{"formula": "Ga₂In₂S₃Se₃", "sg": "C2", "case": "(100) surface plane, 9.5 Å thick", "xc": "r2SCAN", "ionization potential [eV]": 6.03}
{"formula": "GaInSTe", "case": "sheet", "xc": "SOGGA", "remark": "doubtful", "ionization potential [eV]": 5.94}
{"formula": "AlInBP₃", "sg": "Imm2", "case": "(010) surface plane, 3.7 Å thick", "xc": "PBEsol", "ionization potential [eV]": 4.84}
{"formula": "Al₄GaN₅", "sg": "I4/m", "case": "(110) surface plane, 18.3 Å thick", "xc": "HSE06", "ionization potential [eV]": 5.76}
{"formula": "Zn₂NBr", "sg": "Pna2₁", "case": "(100) surface plane, 6.2 Å thick", "xc": "HSE06", "ionization potential [eV]": 6.30}
{"formula": "VNbO4", "sg": "C2/m", "case": "(001) surface, 6.2 Å film", "xc": "HISS", "remark": "doubtful: this k-mesh is coarse for a metal", "ionization potential [eV]": 6.50}
{"formula": "GaMgAs", "sg": "C2", "case": "(100) surface plane, 14.8 Å thick", "xc": "HSE06", "ionization potential [eV]": 4.64}
{"formula": "Ba3MgGe2", "sg": "Ibam", "case": "(010) surface, 7.7 Å film", "xc": "HSE06", "ionization potential [eV]": 1.95}
{"formula": "LiNaTe", "sg": "Pnma", "case": "(010) surface plane, 6.8 Å thick", "xc": "r2SCAN", "ionization potential [eV]": 4.96}
{"formula": "K₃BAs₂", "sg": "C2/c", "case": "(110) surface plane, 12.6 Å thick", "xc": "HSE06", "ionization potential [eV]": 3.19}
{"formula": "MgZn3Te4", "sg": "P3m1", "case": "(11-20) surface, 8.7 Å film", "xc": "LDA", "ionization potential [eV]": 5.70}
{"formula": "SnZnCu₂SeTe₃", "sg": "Cm", "case": "(010) surface plane, 8.5 Å thick", "xc": "LDA", "ionization potential [eV]": 4.78}
{"formula": "aluminum tetraoxycarbide", "sg": "Cmc2₁", "case": "(010) surface plane, 8.6 Å thick", "xc": "HSE06@PBE", "ionization potential [eV]": 6.79}
{"formula": "RhCa₂F₈", "sg": "C2/m", "case": "(001) surface plane, 4.2 Å thick", "xc": "HSE06", "ionization potential [eV]": 9.62}
{"formula": "PbGeI₄", "sg": "C2/m", "case": "sheet, 3 ML", "xc": "rVV10", "ionization potential [eV]": 6.17}
{"formula": "GaNbF₆", "sg": "Fm3̄m", "case": "(001) surface plane, 13.4 Å thick", "xc": "HSE12", "ionization potential [eV]": 8.09}
{"formula": "ScYRb₂S₄", "sg": "P3̄m1", "case": "(112̄0) surface plane, 7.8 Å thick", "xc": "PBEsol", "ionization potential [eV]": 4.46}
{"formula": "Cu₂BaSb₂Se₆", "sg": "P1̄", "case": "(010) surface plane, 6.8 Å thick", "xc": "r2SCAN", "ionization potential [eV]": 5.37}
{"formula": "GaInSSe", "sg": "Pmn2₁", "case": "(100) surface plane, 7.8 Å thick", "xc": "LDA", "ionization potential [eV]": 5.72}
{"formula": "thallium chloride", "sg": "Fm3̄m", "case": "(001) surface plane, 12.7 Å thick", "xc": "HSE06", "ionization potential [eV]": 6.09}
{"formula": "Sn₂HfSiO₈", "sg": "Immm", "case": "(001) surface plane, 10.0 Å thick", "xc": "r2SCAN+D3(BJ)", "ionization potential [eV]": 7.03}
{"formula": "RhSrO₆I", "sg": "P312", "case": "(112̄0) surface plane, 5.2 Å thick", "xc": "r2SCAN+rVV10", "ionization potential [eV]": 5.81}
{"formula": "AuSr₂Sb", "sg": "Fm3̄m", "case": "(110) surface plane, 13.7 Å thick", "xc": "HLE17", "ionization potential [eV]": 3.78}
{"formula": "Ge₅S₂SeTe₂", "sg": "Cm", "case": "(010) surface plane, 4.0 Å thick", "xc": "PBEsol", "ionization potential [eV]": 4.95}
{"formula": "VTlK₂Se₄", "sg": "I4̄2m", "case": "(001) surface plane, 7.6 Å thick", "xc": "HSE06", "ionization potential [eV]": 6.00}
{"formula": "Pt4S3Se5", "case": "sheet", "xc": "PBEsol", "remark": "doubtful", "ionization potential [eV]": 5.77}
{"formula": "calcium hafnate", "sg": "R3̄", "case": "(112̄0) surface plane, 8.3 Å thick", "xc": "LDA", "ionization potential [eV]": 6.44}
{"formula": "In4GaNAs4", "sg": "I-4", "case": "(100) surface, 13.6 Å film", "xc": "LDA", "ionization potential [eV]": 5.00}
{"formula": "VNbO₅", "sg": "P2₁/m", "case": "(010) surface plane, 9.2 Å thick", "xc": "PBEsol+U", "ionization potential [eV]": 6.44}
{"formula": "PH₄I", "sg": "P4/nmm", "case": "sheet, 3 ML", "xc": "TASK", "ionization potential [eV]": 7.06}
{"formula": "VSn2S5Se", "sg": "Cm", "case": "sheet, 1 layer", "xc": "r2SCAN+D3(BJ)", "remark": "doubtful", "ionization potential [eV]": 6.34}
{"formula": "CuKTe", "sg": "P6₃/mmc", "case": "(112̄0) surface plane, 11.0 Å thick", "xc": "LDA", "ionization potential [eV]": 4.05}